Calculated properties

r²SCAN on HSE06 geometries run on diamond-cubic germanium (space group Fd-3m), vacancy–arsenic defect pair (V(Ge)–As(Ge)), at the measured lattice, charge -2, spin 1/2, about Cs symmetry, nucleus: Ge with 4 Ge at 2.45 to 2.46 Å, 4.28 Å from the atom with the most spin, mean of 2 alike (remark: probably depends on the cell's size; sensitive to the k-mesh; the isotropic part lacks core polarization) finished: ⁷³Ge isotropic HF parameter a = -4.91 MHz, b(⁷³Ge) (hyperfine tensor with A∥ = a + 2b) = -1.23 MHz